Computed values

With HSE06 hybrid DFT, we obtain for Ir substituting for Co in Zr5CoSb3 (P63/mcm) (1 in 4) a density of electronic states g(E) within roughly 0.4 eV on either side of the Fermi level of 0.534 states/eV per atom.
Calculations on rhombohedral PdTe (R-3m) with r2SCAN meta-GGA yield a density of electronic states g(E) within roughly 0.4 eV on either side of the Fermi level of 0.489 states/eV per atom.
Calculations on Fe4CoNi3B4 (Amm2) with GGA-PBEsol yield a density of electronic states g(E) within roughly 0.4 eV on either side of the Fermi level of 0.908 states/eV per atom, a spin polarisation of the electronic states near the Fermi level of -23.79 % and a largest on-site spin moment of 1.672 Bohr magnetons.
Calculations on tetragonal TaZn2Ga4 (I4/mmm) with r2SCAN meta-GGA yield a density of electronic states g(E) within roughly 0.4 eV on either side of the Fermi level of 0.341 states/eV per atom.
Calculations on the point defect Zr_{Al} in C11b Cr2Al (I4/mmm) (sublattice concentration 1/9) with rSCAN yield a density of electronic states g(E) within roughly 0.4 eV on either side of the Fermi level of 0.732 states/eV per atom.
With WC, we obtain for the point defect Ge_{In} in cubic Ni3In (Pm-3m) (Ge doping level: 25%) a density of electronic states g(E) within roughly 0.4 eV on either side of the Fermi level of 1.084 states/eV per atom, a spin polarisation of the electronic states near the Fermi level of -20.23 %, a net spin magnetisation per cell of 2.055 Bohr magnetons and a largest on-site spin moment of 0.192 Bohr magnetons.
Calculations on the point defect V_{Ta}^0 in cubic TiTaNbIr (F-43m) (32 atoms per supercell) with r2SCAN+SOC yield a density of electronic states g(E) within roughly 0.4 eV on either side of the Fermi level of 0.797 states/eV per atom.
Calculations on the point defect Sc_{Nb} in A15 Nb3Ge (Sc doping level: 16.7%) with DFT-LDA yield a density of electronic states g(E) within roughly 0.4 eV on either side of the Fermi level of 1.134 states/eV per atom.
Calculations on orthorhombic Hf3MnN (Cmcm) with BEEF-vdW yield a density of electronic states g(E) within roughly 0.4 eV on either side of the Fermi level of 0.873 states/eV per atom.
With HSE06 hybrid DFT, we obtain for the point defect Pb_{Ag} (10-fold site) in hexagonal CaAg6Ga4 (P-6m2) (sublattice concentration 1/18) a density of electronic states g(E) within roughly 0.4 eV on either side of the Fermi level of 0.284 states/eV per atom.
Calculations on the point defect Ga_{B} in orthorhombic Pd2B (Pnnm) (sublattice concentration 1/8) with HSE06 hybrid DFT yield a density of electronic states g(E) within roughly 0.4 eV on either side of the Fermi level of 0.209 states/eV per atom.
Calculations on the point defect Ga_{Rh} in rhombohedral Rh3Se8 (R-3) (sublattice concentration 1/9) with r2SCAN-L yield a density of electronic states g(E) within roughly 0.4 eV on either side of the Fermi level of 0.369 states/eV per atom.
With HSE06 hybrid DFT, we obtain for the point defect N_{i}^0 in trigonal BaCa3Pd8 (P3m1) (36 atoms per supercell) a density of electronic states g(E) within roughly 0.4 eV on either side of the Fermi level of 0.258 states/eV per atom.
Calculations on the point defect H_{i}^0 in rhombohedral La8As3PSe4 (R-3m) (32 atoms per supercell) with HSE06 hybrid DFT yield a density of electronic states g(E) within roughly 0.4 eV on either side of the Fermi level of 0.308 states/eV per atom.
With HISS, we obtain for the point defect Te_{B} in CuAl2-type Cr2B (sublattice concentration 1/8) a density of electronic states g(E) within roughly 0.4 eV on either side of the Fermi level of 0.390 states/eV per atom.
Calculations on the point defect V_{Ag}^0 in hexagonal CaLa2Ag6 (P6/mmm) (27 atoms per supercell) with GGA-PBEsol yield a density of electronic states g(E) within roughly 0.4 eV on either side of the Fermi level of 0.718 states/eV per atom.
Calculations on O substituting for N in eta-Ti3N2 (R-3m) (1 in 14) with HSE06 hybrid DFT yield a density of electronic states g(E) within roughly 0.4 eV on either side of the Fermi level of 0.313 states/eV per atom.
Calculations on Se substituting for S in Zr2S (P-3m1) (1 in 9) with GFN1-xTB (tight binding) yield a density of electronic states g(E) within roughly 0.4 eV on either side of the Fermi level of 4.131 states/eV per atom.
With HSE06 hybrid DFT, we obtain for the point defect Cu_{Fe} in monoclinic FeIr4 (C2/m) (sublattice concentration 1/6) a density of electronic states g(E) within roughly 0.4 eV on either side of the Fermi level of 0.537 states/eV per atom, a spin polarisation of the electronic states near the Fermi level of -0.40 %, a net spin magnetisation per cell of 3.715 Bohr magnetons and a largest on-site spin moment of 3.627 Bohr magnetons.
Calculations on CaMgNiGe2 (I-4m2) with WC yield a density of electronic states g(E) within roughly 0.4 eV on either side of the Fermi level of 0.499 states/eV per atom.
Calculations on tetragonal MnAl (P4/mmm) with WC yield a density of electronic states g(E) within roughly 0.4 eV on either side of the Fermi level of 0.593 states/eV per atom, a spin polarisation of the electronic states near the Fermi level of -38.78 % and a largest on-site spin moment of 2.270 Bohr magnetons. Experiment gives MnAl (τ, P4/mmm) an ordered moment of 1.94 μB (for Mn).
With DFT-LDA, we obtain for BaSrPt2Al3 (Cm) a density of electronic states g(E) within roughly 0.4 eV on either side of the Fermi level of 0.510 states/eV per atom.
With WC, we obtain for the point defect Ni_{Mn} in orthorhombic Mn2CoB2 (Cmmm) (Ni doping level: 8.33%) a density of electronic states g(E) within roughly 0.4 eV on either side of the Fermi level of 0.707 states/eV per atom, a spin polarisation of the electronic states near the Fermi level of -5.78 %, a net spin magnetisation per cell of 28.71 Bohr magnetons and a largest on-site spin moment of 2.017 Bohr magnetons.
With GGA-PBEsol, we obtain for the point defect Ga_{Al} (site 1 of 4) in trigonal Sr3CaAl8 (P3m1) (sublattice concentration 1/24) a density of electronic states g(E) within roughly 0.4 eV on either side of the Fermi level of 0.492 states/eV per atom.